* thenardite (anhydrous sodium sulfate) (space group Fddd), non-spin-polarized: r2SCAN+U density 2.70 g/cm³; vs experiment: Na2SO4 (thenardite, Fddd): density 2.7 g/cm³
* silver cadmium aluminum telluride (Ag2CdAlTe4) (space group I-42m), non-spin-polarized: r2SCAN+rVV10 density 5.73 g/cm³, cohesive energy 2.95 eV/atom, states at Fermi level 0.561 per eV per atom
* V3Si (space group P42/n), no spin: r2SCAN density 5.63 g/cm³, cohesive energy 5.05 eV/atom, states at Fermi level 0.768 per eV per atom; vs experiment: V3Si (Pm-3n): density 5.62 g/cm³
* BaAg5 (space group P6/mmm): r2SCAN density 8.22 g/cm³, energy above competing phases -10 meV/atom, states at Fermi level 0.55 per eV per atom